| Formula | System | Functional | Remark | Co 2p3/2 binding energy shift relative to the substrate peak [eV] |
|---|---|---|---|---|
| bare (0001)-oriented cobalt surface | surface Co atom (bonded to 9 Co, and to C of the adsorbate; 0.1 Å above the adsorbate-free surface's top heavy atom; one of 5 alike) beside the adsorbed product of the step ZnEt* → Zn* + Et* (earlier: ZnEt2 dissociates at its bond to Et), coverage 1.19 per nm² | RPBE ΔSCF on r²SCAN+rVV10 geometries | its lab check passed, but had no case like this; the product may have lower forms; about the mean of a spin-split line | -0.16 |